* rock-salt ZnO [Fm-3m]: QSGW computed direct band gap 4.870 eV; vs experimental value: ZnO (P63mc): band gap = 3.4 eV (0 K)
* trigonal TlGeGaF6 [P3], on the lattice of TlSnGaF6: DSH computed direct band gap 7.773 eV